Simulation summary

Crystal  Symmetry  Case  Method  Distance from Ge to its farthest first-shell neighbor [angstrom]  ΔV/V [%]
C3 Ge1 Si4  Pmm2, orthorhombic  at 12 GPa  DFT (r2SCAN)  2.309  -6.078